DFT results

* AsCo$_{3}$ in Fm$\bar{3}$m: DFT (r2SCAN) maximum atomic magnetic moment μ$_{max}$ 1.77 Bohr magnetons, saturation magnetisation μ_0M_s 1.16 T, unsigned degree of spin polarisation at E$_{F}$ 36 %, energy of the lowest non-ferromagnetic order relative to the ferromagnetic state 172 meV per magnetic atom
* Ni8Ge8Te7SeO48 in P312: r²SCAN+U maximum atomic magnetic moment μ$_{max}$ 1.76 Bohr magnetons, saturation magnetisation μ_0M_s 0.00 T, energy of the lowest non-ferromagnetic order relative to the ferromagnetic state -6 meV per magnetic atom
* Zr3Ga2 in P4/mbm: DFT (r2SCAN) maximum atomic magnetic moment μ$_{max}$ 0.57 Bohr magnetons, saturation magnetisation μ_0M_s 0.00 T, unsigned degree of spin polarisation at E$_{F}$ 0.00 %, energy of the lowest non-ferromagnetic order relative to the ferromagnetic state -31 meV per magnetic atom
* Fe$_{6}$O$_{48}$Rb$_{6}$Si$_{17}$Sn in P1: r²SCAN+U maximum atomic magnetic moment μ$_{max}$ 3.85 Bohr magnetons, saturation magnetisation μ_0M_s 0.00 T, energy of the lowest non-ferromagnetic order relative to the ferromagnetic state -6 meV per magnetic atom
* BaCaCoN$_{2}$ in C2/m: DFT (r2SCAN) maximum atomic magnetic moment μ$_{max}$ 1.62 Bohr magnetons, saturation magnetisation μ_0M_s 0.00 T, energy of the lowest non-ferromagnetic order relative to the ferromagnetic state -133 meV per magnetic atom
* AgAu$_{3}$Ni$_{2}$Pt$_{4}$ in C2/m: r²SCAN+rVV10 (remark: the magnetic order is undecided) maximum atomic magnetic moment μ$_{max}$ 1.10 Bohr magnetons, saturation magnetisation μ_0M_s 0.00 T, unsigned degree of spin polarisation at E$_{F}$ 0.00 %, energy of the lowest non-ferromagnetic order relative to the ferromagnetic state -2 meV per magnetic atom
* Co$_{3}$Pa in P6$_{3}$/mmc: DFT (r2SCAN) maximum atomic magnetic moment μ$_{max}$ 0.94 Bohr magnetons, saturation magnetisation μ_0M_s 0.36 T, unsigned degree of spin polarisation at E$_{F}$ 61 %
* Hf2MnHg2 in I4/mmm: DFT (r2SCAN) maximum atomic magnetic moment μ$_{max}$ 2.57 Bohr magnetons, saturation magnetisation μ_0M_s 0.00 T, unsigned degree of spin polarisation at E$_{F}$ 0.00 %